Simulation summary

Q: What does PBEsol+DMFT give for a Ge substitutional on Fe (Ge_Fe) in full-Heusler Co2FeAl (1-in-8 replacement)?
A: The highest long-lived on-site d-electron moment in the paramagnetic (PM) phase is 2.575 μ_B and the maximum instantaneous local moment of a d shell is 2.781 μ_B.

Q: What does PET-OMat-S (machine-learned potential) give for a neutral Cu interstitial (Cu_i) in CaCu2Al (No. 166) (32-atom simulation cell, with respect to the elemental phases)?
A: The energy of formation is 0.55 eV.

Q: What does r2SCAN give for a neutral F interstitial (F_i) in VF3 (No. 221) (simulation box of 32 atoms) (remark: doubtful)?
A: The density of states within about 0.4 eV of the Fermi energy is 0.708 states/eV per atom.

Task: estimate the HSE06 result for MgCaO2 (No. 59).
Answer: calculated band-gap energy 5.94 eV

Task: estimate the HSE06 result for a (100) film of InGa3 (about 8 Å thick ({110} on the underlying tetragonal axes), with Zn for the outermost Ga).
Answer: calculated band-gap energy 0.00 eV

Task: estimate the DD-r2SCANH result for a Hf substitutional on W (Hf_W) in scheelite SrWO4 (No. 88) (25% Hf-doped).
Answer: net spin magnetic moment per cell 2 μ_B

Q: What does PBEsol give for substitutional Ti (Ti_Na) in body-centered cubic Na (1-in-32 replacement) (remark: doubtful)?
A: The substitution energy is 2.94 eV.

Q: What does PBEsol give for Au3Ag2In4 (No. 156)?
A: The ΔEf is -0.13 eV atom⁻¹.

Q: What does rev-vdW-DF2 give for Sn4O3Se3Te2 (No. 6)?
A: The density of states within about 0.4 eV of the Fermi energy is 0.232 states/eV per atom.

Task: estimate the PBEsol result for a Mn substitutional on Pd (Mn_Pd) (6-fold site) in Pd16Se7 (No. 217) (1-in-32 replacement).
Answer: density of states within about 0.4 eV of the Fermi energy 0.545 states/eV per atom, spin polarization near the Fermi level 2.20 %, net spin magnetic moment per cell 4.557 μ_B and max. atomic spin moment ms 3.971 μ_B

Task: estimate the HSE06 result for Mg4Rh7As6 (No. 229).
Answer: density of states within about 0.4 eV of the Fermi energy 0.265 states/eV per atom

Task: estimate the SOGGA result for the (110) surface of Pd2Ni (Immm) (10.8 Å film) (remark: doubtful: it includes the strain energy of another functional's geometry).
Answer: surface energy 1.91 J/m^2